{"formula": "V3Hg", "sg": "Pm-3n", "case": "no spin", "xc": "r2SCAN", "formation energy [eV per atom]": 0.2}
{"formula": "cubic Br4 Se1", "sg": "I-43m, No. 217", "xc": "r2SCAN+rVV10", "formation energy [eV per atom]": -0.2, "measured": "Br4 Se1 (phase not stated): formation enthalpy -70 kJ/mol (298.15 K)"}
{"formula": "rhombohedral Au6 Cd11 Sr2", "sg": "R-3m, No. 166", "xc": "r2SCAN", "density [g/cm³]": 10.42, "energy above competing phases [meV/atom]": 29, "cohesive energy [eV/atom]": 2.20, "states at Fermi level [per eV per atom]": 0.43}
{"formula": "monoclinic Ce1 F6 Sr1", "sg": "P2_1/m, No. 11", "case": "non-spin-polarized", "xc": "r2SCAN", "shear modulus [GPa]": 32.6, "Young's modulus [GPa]": 84.6}
{"formula": "monoclinic F14 Nb3", "sg": "C2/m, No. 12", "xc": "r2SCAN", "lead of parallel spins with both orders on one structure [meV per magnetic atom]": -11.4, "change of the lead of parallel spins for each 1% more volume [meV per magnetic atom]": 0.13, "size of the moments with parallel spins over that in the opposed order": 1.11}
{"formula": "orthorhombic As1 Cs3 Fe1 O5", "sg": "Ima2, No. 46", "xc": "r2SCAN+U", "net magnetic moment [μB per atom]": 0.0}
{"formula": "HfCoSn", "sg": "F-43m", "xc": "r2SCAN", "largest atomic moment [μB]": 1.01, "magnetisation [T]": 0.00, "size of the spin polarisation at Fermi level [%]": 0.0, "lead of parallel spins over the best other order [meV per magnetic atom]": -14.3}
{"formula": "orthorhombic As1 Ba2 Sb2", "sg": "Fmmm, No. 69", "xc": "PBE", "formation energy [eV per atom]": -0.9}
{"formula": "MgTeO3", "sg": "P-31m", "xc": "PBE", "volume [Å³ per atom]": 21}
{"formula": "ε-Ni3N", "xc": "r2SCAN", "shear modulus [GPa]": 79, "Young's modulus [GPa]": 213}
{"formula": "anti-Ruddlesden-Popper Na4OI2", "xc": "PBE", "density [g/cm³]": 3.36, "energy above competing phases [meV/atom]": -14, "cohesive energy [eV/atom]": 2.72}
{"formula": "tetragonal Co2 Na5 S5", "sg": "I4mm, No. 107", "xc": "r2SCAN", "formation energy [eV per atom]": -1.0}
{"formula": "NbVO4", "sg": "Pna21", "xc": "r2SCAN+rVV10", "density [g/cm³]": 5.31, "cohesive energy [eV/atom]": 6.70}
{"formula": "monoclinic Co1 Pt1 Te4", "sg": "C2/m, No. 12", "xc": "r2SCAN+rVV10", "formation energy [eV per atom]": -0.3}
{"formula": "Na2SO3", "sg": "P-3", "xc": "r2SCAN", "formation energy [eV per atom]": -1.8, "measured": "formation enthalpy -1123 kJ/mol (298.15 K)"}
{"formula": "tetragonal Ge2 Ru2 Th1", "sg": "I4/mmm, No. 139", "xc": "r2SCAN", "formation energy [eV per atom]": -0.7}
{"formula": "LiGaH4", "sg": "C2/c", "xc": "r2SCAN", "net magnetic moment [μB per atom]": 0.0}
{"formula": "Li4Mo5O10", "sg": "C2/m", "xc": "r2SCAN+U", "formation energy [eV per atom]": -2.0}
{"formula": "orthorhombic Mo2 O11 Pa2", "sg": "Cmm2, No. 35", "xc": "r2SCAN", "calculated band gap [eV]": 2.5}
{"formula": "monoclinic F1 O4 P1 Th1", "sg": "P2_1/m, No. 11", "xc": "HSE06", "calculated band gap [eV]": 7.0}
{"formula": "cubic Ru2 S4 Sn1", "sg": "Fd-3m, No. 227", "xc": "PBE", "formation energy [eV per atom]": -0.3}
{"formula": "rhombohedral Ga1 Mo1 O3", "sg": "R-3, No. 148", "case": "transition: Néel", "xc": "r2SCAN linear response, Monte Carlo", "Néel temperature by linear response [K]": 768}
{"formula": "hexagonal Au7 P1 Pd2", "sg": "P-6m2, No. 187", "xc": "r2SCAN", "formation energy [eV per atom]": -0.1}
{"formula": "olivine-type LiYGeO4", "xc": "HSE06", "calculated band gap [eV]": 5.8}